[r2SCAN meta-GGA] hexagonal gold vanadium sulfide AuVS2 (space group P63/mmc): vibrational free energy F_vib at T = 50 K = 47 meV atom⁻¹, vibrational free energy F_vib at T = 100 K = 43 meV atom⁻¹, vibrational free energy F_vib at T = 200 K = 28 meV atom⁻¹, vibrational free energy F_vib at T = 298 K = 4 meV atom⁻¹, vibrational free energy F_vib at T = 600 K = -110 meV atom⁻¹, vibrational free energy F_vib at T = 1000 K = -318 meV atom⁻¹
[r2SCAN meta-GGA] tetragonal calcium platinum silicide CaPtSi3 (space group I4mm): vibrational free energy F_vib at T = 50 K = 40 meV atom⁻¹, vibrational free energy F_vib at T = 100 K = 38 meV atom⁻¹, vibrational free energy F_vib at T = 200 K = 23 meV atom⁻¹, vibrational free energy F_vib at T = 298 K = -1 meV atom⁻¹, vibrational free energy F_vib at T = 600 K = -118 meV atom⁻¹, vibrational free energy F_vib at T = 1000 K = -330 meV atom⁻¹
[r2SCAN meta-GGA] monoclinic KHC3O2 (space group P21/c): vibrational free energy F_vib at T = 50 K = 141 meV atom⁻¹, vibrational free energy F_vib at T = 100 K = 139 meV atom⁻¹, vibrational free energy F_vib at T = 200 K = 130 meV atom⁻¹, vibrational free energy F_vib at T = 298 K = 116 meV atom⁻¹, vibrational free energy F_vib at T = 600 K = 46 meV atom⁻¹, vibrational free energy F_vib at T = 1000 K = -91 meV atom⁻¹
[r²SCAN+rVV10] Ba2ZrTe2S2 (space group I4/mmm): vibrational free energy F_vib at T = 50 K = 23 meV atom⁻¹, vibrational free energy F_vib at T = 100 K = 16 meV atom⁻¹, vibrational free energy F_vib at T = 200 K = -10 meV atom⁻¹, vibrational free energy F_vib at T = 298 K = -48 meV atom⁻¹, vibrational free energy F_vib at T = 600 K = -209 meV atom⁻¹, vibrational free energy F_vib at T = 1000 K = -481 meV atom⁻¹
[r2SCAN meta-GGA] Heusler LuPd2In: vibrational free energy F_vib at T = 50 K = 18 meV atom⁻¹, vibrational free energy F_vib at T = 100 K = 10 meV atom⁻¹, vibrational free energy F_vib at T = 200 K = -19 meV atom⁻¹, vibrational free energy F_vib at T = 298 K = -60 meV atom⁻¹, vibrational free energy F_vib at T = 600 K = -230 meV atom⁻¹, vibrational free energy F_vib at T = 1000 K = -515 meV atom⁻¹
[r²SCAN+rVV10] trigonal ordered Rb0.5K0.5ZnSb (space group P-3m1): vibrational free energy F_vib at T = 50 K = 19 meV atom⁻¹, vibrational free energy F_vib at T = 100 K = 12 meV atom⁻¹, vibrational free energy F_vib at T = 200 K = -17 meV atom⁻¹, vibrational free energy F_vib at T = 298 K = -57 meV atom⁻¹, vibrational free energy F_vib at T = 600 K = -226 meV atom⁻¹, vibrational free energy F_vib at T = 1000 K = -509 meV atom⁻¹
[r2SCAN meta-GGA] orthorhombic YAl intermetallic (space group Cmcm): vibrational free energy F_vib at T = 50 K = 32 meV atom⁻¹, vibrational free energy F_vib at T = 100 K = 29 meV atom⁻¹, vibrational free energy F_vib at T = 200 K = 11 meV atom⁻¹, vibrational free energy F_vib at T = 298 K = -18 meV atom⁻¹, vibrational free energy F_vib at T = 600 K = -149 meV atom⁻¹, vibrational free energy F_vib at T = 1000 K = -382 meV atom⁻¹
[r2SCAN meta-GGA] Sr2Ni2ZrS5 (space group C2/m): vibrational free energy F_vib at T = 50 K = 34 meV atom⁻¹, vibrational free energy F_vib at T = 100 K = 30 meV atom⁻¹, vibrational free energy F_vib at T = 200 K = 13 meV atom⁻¹, vibrational free energy F_vib at T = 298 K = -16 meV atom⁻¹, vibrational free energy F_vib at T = 600 K = -144 meV atom⁻¹, vibrational free energy F_vib at T = 1000 K = -374 meV atom⁻¹
[r2SCAN meta-GGA] hexagonal iron cobalt arsenide FeCoAs (space group P-62m): vibrational free energy F_vib at T = 50 K = 35 meV atom⁻¹, vibrational free energy F_vib at T = 100 K = 33 meV atom⁻¹, vibrational free energy F_vib at T = 200 K = 17 meV atom⁻¹, vibrational free energy F_vib at T = 298 K = -9 meV atom⁻¹, vibrational free energy F_vib at T = 600 K = -132 meV atom⁻¹, vibrational free energy F_vib at T = 1000 K = -354 meV atom⁻¹
[r²SCAN+rVV10] monoclinic In2 Se2 Te2 Zn1 (space group C2): vibrational free energy F_vib at T = 50 K = 22 meV atom⁻¹, vibrational free energy F_vib at T = 100 K = 15 meV atom⁻¹, vibrational free energy F_vib at T = 200 K = -12 meV atom⁻¹, vibrational free energy F_vib at T = 298 K = -50 meV atom⁻¹, vibrational free energy F_vib at T = 600 K = -211 meV atom⁻¹, vibrational free energy F_vib at T = 1000 K = -485 meV atom⁻¹
[r2SCAN meta-GGA] monoclinic gadolinium yttrium oxide Gd11Y5O24 (space group C2): vibrational free energy F_vib at T = 50 K = 55 meV atom⁻¹, vibrational free energy F_vib at T = 100 K = 53 meV atom⁻¹, vibrational free energy F_vib at T = 200 K = 43 meV atom⁻¹, vibrational free energy F_vib at T = 298 K = 24 meV atom⁻¹, vibrational free energy F_vib at T = 600 K = -72 meV atom⁻¹, vibrational free energy F_vib at T = 1000 K = -257 meV atom⁻¹
[r2SCAN meta-GGA] Ta5As4 (space group I4/m): vibrational free energy F_vib at T = 50 K = 30 meV atom⁻¹, vibrational free energy F_vib at T = 100 K = 27 meV atom⁻¹, vibrational free energy F_vib at T = 200 K = 9 meV atom⁻¹, vibrational free energy F_vib at T = 298 K = -21 meV atom⁻¹, vibrational free energy F_vib at T = 600 K = -153 meV atom⁻¹, vibrational free energy F_vib at T = 1000 K = -388 meV atom⁻¹
[r2SCAN meta-GGA] rhombohedral beryllium sulfide BeS (space group R3m): vibrational free energy F_vib at T = 50 K = 75 meV atom⁻¹, vibrational free energy F_vib at T = 100 K = 75 meV atom⁻¹, vibrational free energy F_vib at T = 200 K = 69 meV atom⁻¹, vibrational free energy F_vib at T = 298 K = 57 meV atom⁻¹, vibrational free energy F_vib at T = 600 K = -14 meV atom⁻¹, vibrational free energy F_vib at T = 1000 K = -164 meV atom⁻¹
[r²SCAN+rVV10] rhombohedral ordered Hg0.5Cd0.5Se0.5S0.5 (space group R3m): vibrational free energy F_vib at T = 50 K = 23 meV atom⁻¹, vibrational free energy F_vib at T = 100 K = 14 meV atom⁻¹, vibrational free energy F_vib at T = 200 K = -15 meV atom⁻¹, vibrational free energy F_vib at T = 298 K = -56 meV atom⁻¹, vibrational free energy F_vib at T = 600 K = -224 meV atom⁻¹, vibrational free energy F_vib at T = 1000 K = -507 meV atom⁻¹
[r2SCAN meta-GGA] orthorhombic O5 Si2 Sr1 (space group Cmce): vibrational free energy F_vib at T = 50 K = 90 meV atom⁻¹, vibrational free energy F_vib at T = 100 K = 89 meV atom⁻¹, vibrational free energy F_vib at T = 200 K = 84 meV atom⁻¹, vibrational free energy F_vib at T = 298 K = 72 meV atom⁻¹, vibrational free energy F_vib at T = 600 K = 6 meV atom⁻¹, vibrational free energy F_vib at T = 1000 K = -133 meV atom⁻¹
[r2SCAN meta-GGA] monoclinic S6 Si2 Sn1 (space group C2/c): vibrational free energy F_vib at T = 50 K = 49 meV atom⁻¹, vibrational free energy F_vib at T = 100 K = 46 meV atom⁻¹, vibrational free energy F_vib at T = 200 K = 31 meV atom⁻¹, vibrational free energy F_vib at T = 298 K = 7 meV atom⁻¹, vibrational free energy F_vib at T = 600 K = -106 meV atom⁻¹, vibrational free energy F_vib at T = 1000 K = -312 meV atom⁻¹
[r2SCAN meta-GGA] YGaO3 (space group C2/c): vibrational free energy F_vib at T = 50 K = 65 meV atom⁻¹, vibrational free energy F_vib at T = 100 K = 63 meV atom⁻¹, vibrational free energy F_vib at T = 200 K = 54 meV atom⁻¹, vibrational free energy F_vib at T = 298 K = 37 meV atom⁻¹, vibrational free energy F_vib at T = 600 K = -51 meV atom⁻¹, vibrational free energy F_vib at T = 1000 K = -224 meV atom⁻¹
[r²SCAN+U] MgMnAsO6 (space group P-31c): vibrational free energy F_vib at T = 50 K = 76 meV atom⁻¹, vibrational free energy F_vib at T = 100 K = 75 meV atom⁻¹, vibrational free energy F_vib at T = 200 K = 69 meV atom⁻¹, vibrational free energy F_vib at T = 298 K = 57 meV atom⁻¹, vibrational free energy F_vib at T = 600 K = -15 meV atom⁻¹, vibrational free energy F_vib at T = 1000 K = -165 meV atom⁻¹
[r2SCAN meta-GGA] B2 NiBe: vibrational free energy F_vib at T = 50 K = 66 meV atom⁻¹, vibrational free energy F_vib at T = 100 K = 65 meV atom⁻¹, vibrational free energy F_vib at T = 200 K = 58 meV atom⁻¹, vibrational free energy F_vib at T = 298 K = 43 meV atom⁻¹, vibrational free energy F_vib at T = 600 K = -37 meV atom⁻¹, vibrational free energy F_vib at T = 1000 K = -200 meV atom⁻¹
[r2SCAN meta-GGA] wurtz-kesterite Li2ZnGeSe4: vibrational free energy F_vib at T = 50 K = 35 meV atom⁻¹, vibrational free energy F_vib at T = 100 K = 31 meV atom⁻¹, vibrational free energy F_vib at T = 200 K = 11 meV atom⁻¹, vibrational free energy F_vib at T = 298 K = -18 meV atom⁻¹, vibrational free energy F_vib at T = 600 K = -150 meV atom⁻¹, vibrational free energy F_vib at T = 1000 K = -384 meV atom⁻¹
[r2SCAN meta-GGA] BaAuF6 (space group P-1): vibrational free energy F_vib at T = 50 K = 45 meV atom⁻¹, vibrational free energy F_vib at T = 100 K = 41 meV atom⁻¹, vibrational free energy F_vib at T = 200 K = 25 meV atom⁻¹, vibrational free energy F_vib at T = 298 K = 0.0 meV atom⁻¹, vibrational free energy F_vib at T = 600 K = -118 meV atom⁻¹, vibrational free energy F_vib at T = 1000 K = -333 meV atom⁻¹
[r2SCAN meta-GGA] cubic ordered In0.125Ga0.875As (space group F-43m): vibrational free energy F_vib at T = 50 K = 32 meV atom⁻¹, vibrational free energy F_vib at T = 100 K = 28 meV atom⁻¹, vibrational free energy F_vib at T = 200 K = 10 meV atom⁻¹, vibrational free energy F_vib at T = 298 K = -20 meV atom⁻¹, vibrational free energy F_vib at T = 600 K = -152 meV atom⁻¹, vibrational free energy F_vib at T = 1000 K = -388 meV atom⁻¹
[r²SCAN+rVV10] rhombohedral thallium bismuth telluride TlBiTe2 (space group R-3m): vibrational free energy F_vib at T = 50 K = 10 meV atom⁻¹, vibrational free energy F_vib at T = 100 K = -1 meV atom⁻¹, vibrational free energy F_vib at T = 200 K = -39 meV atom⁻¹, vibrational free energy F_vib at T = 298 K = -90 meV atom⁻¹, vibrational free energy F_vib at T = 600 K = -290 meV atom⁻¹, vibrational free energy F_vib at T = 1000 K = -616 meV atom⁻¹
[r2SCAN meta-GGA] Ag2CoCr2S6 (space group C2/m): vibrational free energy F_vib at T = 50 K = 42 meV atom⁻¹, vibrational free energy F_vib at T = 100 K = 39 meV atom⁻¹, vibrational free energy F_vib at T = 200 K = 23 meV atom⁻¹, vibrational free energy F_vib at T = 298 K = -2 meV atom⁻¹, vibrational free energy F_vib at T = 600 K = -119 meV atom⁻¹, vibrational free energy F_vib at T = 1000 K = -334 meV atom⁻¹
[r2SCAN meta-GGA] C1b MnNiSb: vibrational free energy F_vib at T = 50 K = 31 meV atom⁻¹, vibrational free energy F_vib at T = 100 K = 28 meV atom⁻¹, vibrational free energy F_vib at T = 200 K = 10 meV atom⁻¹, vibrational free energy F_vib at T = 298 K = -18 meV atom⁻¹, vibrational free energy F_vib at T = 600 K = -148 meV atom⁻¹, vibrational free energy F_vib at T = 1000 K = -380 meV atom⁻¹
[r²SCAN+U+rVV10] NiS2O6F2 (space group P-3): vibrational free energy F_vib at T = 50 K = 94 meV atom⁻¹, vibrational free energy F_vib at T = 100 K = 92 meV atom⁻¹, vibrational free energy F_vib at T = 200 K = 83 meV atom⁻¹, vibrational free energy F_vib at T = 298 K = 68 meV atom⁻¹, vibrational free energy F_vib at T = 600 K = -11 meV atom⁻¹, vibrational free energy F_vib at T = 1000 K = -165 meV atom⁻¹
[r2SCAN meta-GGA] cubic B6 Co21 Ge2 (space group Fm-3m): vibrational free energy F_vib at T = 50 K = 51 meV atom⁻¹, vibrational free energy F_vib at T = 100 K = 50 meV atom⁻¹, vibrational free energy F_vib at T = 200 K = 39 meV atom⁻¹, vibrational free energy F_vib at T = 298 K = 19 meV atom⁻¹, vibrational free energy F_vib at T = 600 K = -81 meV atom⁻¹, vibrational free energy F_vib at T = 1000 K = -271 meV atom⁻¹
[r2SCAN meta-GGA] monoclinic K3 Lu1 O8 P2 (space group P21/m): vibrational free energy F_vib at T = 50 K = 75 meV atom⁻¹, vibrational free energy F_vib at T = 100 K = 73 meV atom⁻¹, vibrational free energy F_vib at T = 200 K = 61 meV atom⁻¹, vibrational free energy F_vib at T = 298 K = 41 meV atom⁻¹, vibrational free energy F_vib at T = 600 K = -52 meV atom⁻¹, vibrational free energy F_vib at T = 1000 K = -229 meV atom⁻¹
[r2SCAN meta-GGA] MAX-phase Zr2InN: vibrational free energy F_vib at T = 50 K = 44 meV atom⁻¹, vibrational free energy F_vib at T = 100 K = 41 meV atom⁻¹, vibrational free energy F_vib at T = 200 K = 26 meV atom⁻¹, vibrational free energy F_vib at T = 298 K = 2 meV atom⁻¹, vibrational free energy F_vib at T = 600 K = -114 meV atom⁻¹, vibrational free energy F_vib at T = 1000 K = -325 meV atom⁻¹
[r²SCAN+rVV10] monoclinic sodium calcium bromide Na2Ca3Br8 (space group C2/m): vibrational free energy F_vib at T = 50 K = 21 meV atom⁻¹, vibrational free energy F_vib at T = 100 K = 13 meV atom⁻¹, vibrational free energy F_vib at T = 200 K = -15 meV atom⁻¹, vibrational free energy F_vib at T = 298 K = -54 meV atom⁻¹, vibrational free energy F_vib at T = 600 K = -220 meV atom⁻¹, vibrational free energy F_vib at T = 1000 K = -500 meV atom⁻¹
[r2SCAN meta-GGA] CdAl4As4Se (space group R3m): vibrational free energy F_vib at T = 50 K = 39 meV atom⁻¹, vibrational free energy F_vib at T = 100 K = 36 meV atom⁻¹, vibrational free energy F_vib at T = 200 K = 19 meV atom⁻¹, vibrational free energy F_vib at T = 298 K = -7 meV atom⁻¹, vibrational free energy F_vib at T = 600 K = -130 meV atom⁻¹, vibrational free energy F_vib at T = 1000 K = -351 meV atom⁻¹
[r2SCAN meta-GGA] BaAl2TeO6 (space group C2/c): vibrational free energy F_vib at T = 50 K = 71 meV atom⁻¹, vibrational free energy F_vib at T = 100 K = 70 meV atom⁻¹, vibrational free energy F_vib at T = 200 K = 60 meV atom⁻¹, vibrational free energy F_vib at T = 298 K = 43 meV atom⁻¹, vibrational free energy F_vib at T = 600 K = -43 meV atom⁻¹, vibrational free energy F_vib at T = 1000 K = -212 meV atom⁻¹